DFT results

P21/m V2O5(001) on R-3m GeSb2Te4(0001)
functional: r²SCAN+rVV10 with HSE06 band edges
valence band offset (V₂O₅ relative to GeSb₂Te₄): -2.68 eV

P₀.₉Mg₀.₁O₂.₃₅–GaN interface
functional: r²SCAN
remark: a learned potential made the glass
insulator density: 1.989 g/cm^3
optical permittivity of the dielectric: 2.007

P4̄m2 Si₃Ge(112) [diamond structure (110)]/Pbcn CaNb₂O₆(010)
functional: r²SCAN+rVV10
work of interfacial separation: 1.43 J m-2
minimum distance across the interface d_min: 1.69 Å
interface dipole: 1.24 eV

monolayer antimonene contacted by TaN(100)
functional: r²SCAN+rVV10 with HSE06 band edges
remark: the sheet didn't stay whole; this method failed a lab check: a barrier's change between two contacts, against spectra
Schottky barrier to the conduction band: 0.825 eV
Schottky barrier to the valence band: 0.644 eV